DFT results

| Crystal | Symmetry | Case | Theory | Remark | Q_vac (equilibrium, from the most stable site) [eV] |
|---|---|---|---|---|---|
| wolfram | #223 | vanadium impurity atoms dissolved | optB86b-vdW on r2SCAN geometries | the same calculation in r2SCAN missed its lab check on differences between solutes | 6.28 |